DFT results

r²SCAN run on La3Cu3BiSb3 (space group R3m), (0001) facet finished: surface energy = 0.47 J/m2
r²SCAN run on Bi4CuGeIr7Te3Se8 (space group R3), (01-12) facet finished: surface energy = 0.81 J/m2
r2SCAN+rVV10 run on LiMg2SbP (space group P21), (001) surface finished: surface energy = 0.64 J/m2
r²SCAN run on Sc2H2S (space group P63/mmc), (20-21) surface finished: surface energy = 1.32 J/m2
r2SCAN+rVV10 run on SbBr4 (space group P-43m), (100) facet finished: surface energy = 0.06 J/m2
r2SCAN+rVV10 run on GeSb3O6 (space group P21), (011) facet finished: surface energy = 0.38 J/m2
r²SCAN run on wurtzite-derived Mg2SbN3 (space group Cmc21), (100) facet finished: surface energy = 1.41 J/m2
r²SCAN run on Cu4InB6Se6 (space group R-3), (01-12) surface finished: surface energy = 0.46 J/m2